Simulation summary

According to rev-vdW-DF2//r²SCAN+rVV10, the etch step *TiF2 + HF(g) → *TiF2-F + H (on 1 O) (HF splitting its H-F bond; once the site has reacted with 2 HF) on bare anatase TiO2(101) surface (cell area 1.16 nm²) (remark: not checked against measurements; other bonds change too) has an energy of reaction ΔE_r for the same dissociation to the most energetically favorable product found (referenced to separated reactants, bonding not necessarily as written) of -1.07 eV.